* monoclinic Pd4PtNi5 in C2/m: EAM (force field) lowest zone-centre optic mode frequency (negative when imaginary) 66.49 cm^-1
* UH2O4 in Cmce: r2SCAN lowest zone-centre optic mode frequency (negative when imaginary) 54.32 cm^-1, average high-frequency dielectric constant 3.828, n_∞ (orientational average) 1.956; vs expt.: UH2O4 (β, Pbca): refractive index 1.78 (at 589 nm, greatest principal value)
* tetragonal CuBiSb in I4mm: rVV10 lowest zone-centre optic mode frequency (negative when imaginary) 20.76 cm^-1
* rhombohedral ZnPbH6 in R-3m: PET-OMat-S (machine-learned potential) lowest zone-centre optic mode frequency (negative when imaginary) 11.07 cm^-1
* orthorhombic TaRh2Co in Ama2: r2SCAN lowest zone-centre optic mode frequency (negative when imaginary) 94.59 cm^-1
* tetragonal Ru4AgGa5 in P4/mmm: PBEsol lowest zone-centre optic mode frequency (negative when imaginary) 51.17 cm^-1
* monoclinic Ag2SiSe3 in P21/c: MACE-MPA-0 (machine-learned potential) lowest zone-centre optic mode frequency (negative when imaginary) 20.88 cm^-1
* rhombohedral Bi6TeO12 in R-3: PBEsol lowest zone-centre optic mode frequency (negative when imaginary) 67.14 cm^-1, average high-frequency dielectric constant 6.540, n_∞ (orientational average) 2.557, n_e − n_o 0.105
* tetragonal GaBP2 in P-4m2: PBEsol+D3(BJ) lowest zone-centre optic mode frequency (negative when imaginary) 150.9 cm^-1
* monoclinic Nb8Ni3Ru in C2/m: PBEsol lowest zone-centre optic mode frequency (negative when imaginary) 89.43 cm^-1
* Hf2TiO in Cc: HSE06 lowest zone-centre optic mode frequency (negative when imaginary) 84.60 cm^-1
* Ca2IrO4 in I4/mmm: HSE06 (remark: doubtful: the cell isn't fully relaxed) lowest zone-centre optic mode frequency (negative when imaginary) 63.28 cm^-1
* Ba2RuPdZn in Imm2: MACE-MPA-0 (machine-learned potential) lowest zone-centre optic mode frequency (negative when imaginary) 49.23 cm^-1
* tetragonal PtTiGeSi in P4mm: PET-OMat-S (machine-learned potential) lowest zone-centre optic mode frequency (negative when imaginary) 111.1 cm^-1
* tetragonal Mg2AuAlTe4 in I-42m: PBEsol lowest zone-centre optic mode frequency (negative when imaginary) 28.22 cm^-1
* rhombohedral RaSiCl6 in R-3: PET-MAD-S 1.6 (machine-learned potential) lowest zone-centre optic mode frequency (negative when imaginary) 35.14 cm^-1